Relaxed structures from a DFT study of the reaction MoCp(CO)2(NO)* + O* → Mo(CO)2(NO)* + cyclo[CH(O)CHCHCHCH]* on Mo(321) precovered with 10.8 O per nm²

They can include metastable forms and reference structures, such as a clean host or a free molecule. Learned potentials proposed many of the starting structures, and made any amorphous part.

A slab (Mo99O18), relaxed in rev-vdW-DF2 with the first 45 atoms held:
117
Lattice="13.6343 0 0 -5.9991 12.2436 0 0 0 25" pbc="T T F"
Mo 0 0 6
Mo 2.363 1.36 6
Mo 4.727 2.721 6
Mo 7.09 4.081 6
Mo 9.453 5.442 6
Mo -1.818 6.802 6
Mo 0.545 8.162 6
Mo 2.909 9.523 6
Mo 5.272 10.883 6
Mo 9.271 0.291 6.841
Mo 11.635 1.652 6.841
Mo 0.364 3.012 6.841
Mo 2.727 4.373 6.841
Mo 5.09 5.733 6.841
Mo 7.453 7.093 6.841
Mo -3.818 8.454 6.841
Mo -1.454 9.814 6.841
Mo 0.909 11.175 6.841
Mo 4.908 0.583 7.683
Mo 7.272 1.943 7.683
Mo 9.635 3.304 7.683
Mo -1.636 4.664 7.683
Mo 0.727 6.025 7.683
Mo 3.09 7.385 7.683
Mo 5.454 8.745 7.683
Mo 7.817 10.106 7.683
Mo -3.454 11.466 7.683
Mo 0.545 0.875 8.525
Mo 2.909 2.235 8.525
Mo 5.272 3.595 8.525
Mo 7.635 4.956 8.525
Mo 9.998 6.316 8.525
Mo -1.272 7.677 8.525
Mo 1.091 9.037 8.525
Mo 3.454 10.397 8.525
Mo 5.817 11.758 8.525
Mo 9.817 1.166 9.366
Mo 12.18 2.526 9.366
Mo 0.909 3.887 9.366
Mo 3.272 5.247 9.366
Mo 5.636 6.608 9.366
Mo 7.999 7.968 9.366
Mo -3.272 9.328 9.366
Mo -0.909 10.689 9.366
Mo 1.454 12.049 9.366
Mo 3.075 0.103 10.207
Mo 5.429 1.449 10.22
Mo 7.806 2.805 10.205
Mo 10.166 4.181 10.169
Mo -1.085 5.546 10.172
Mo 1.282 6.906 10.191
Mo 3.65 8.277 10.219
Mo 6.01 9.63 10.21
Mo -5.283 10.991 10.216
Mo 1.098 1.766 11.029
Mo -3.071 7.222 11.041
Mo 12.369 0.404 11.06
Mo 3.453 3.107 11.079
Mo 5.822 4.466 11.07
Mo 8.179 5.827 11.053
Mo -0.716 8.574 11.059
Mo 1.641 9.925 11.086
Mo 3.995 11.301 11.069
Mo 10.338 2.048 11.907
Mo -0.932 3.41 11.864
Mo 1.429 4.762 11.928
Mo 3.815 6.111 11.915
Mo 8.517 8.829 11.914
Mo -2.75 10.214 11.886
Mo -0.407 11.56 11.914
Mo 7.949 0.67 11.97
Mo 6.17 7.462 11.977
Mo 8.382 3.668 12.744
Mo 10.758 5.062 12.657
Mo -0.471 6.433 12.713
Mo 1.877 7.782 12.748
Mo 4.294 9.176 12.704
Mo 6.553 10.5 12.725
Mo -4.749 11.906 12.735
Mo 3.557 1.013 12.807
Mo 6.005 2.344 12.767
Mo 12.889 1.349 13.492
Mo 1.448 2.711 13.547
Mo 8.682 6.575 13.482
Mo -2.661 7.973 13.525
Mo 6.245 5.335 13.631
Mo -0.37 9.377 13.632
Mo 2.117 10.768 13.627
Mo 4.495 12.204 13.569
Mo 3.838 4.022 13.655
O 9.515 4.66 14.22
O -1.852 6.094 14.2
O 0.527 7.458 14.24
O 2.975 8.796 14.2
O 4.686 1.913 14.271
O 7.077 3.304 14.261
Mo -4.623 9.633 14.293
Mo -2.408 10.908 14.263
Mo 10.671 2.863 14.393
Mo 5.86 0.075 14.48
Mo -0.7 4.36 14.513
Mo 4.038 6.903 14.461
Mo 8.246 1.474 14.628
Mo 1.684 5.564 14.638
Mo 6.575 8.205 14.724
O 11.534 1.139 14.938
O 2.407 3.746 15.041
O 7.38 6.439 15.002
O 0.616 10.523 15.004
O 3.11 11.936 15.012
O 4.857 5.159 15.054
O 7.897 9.147 15.746
O 6.805 0.97 15.834
O 9.35 2.45 15.773
O 5.107 8.114 15.752
O 2.686 6.533 15.866
O 0.218 4.93 15.963
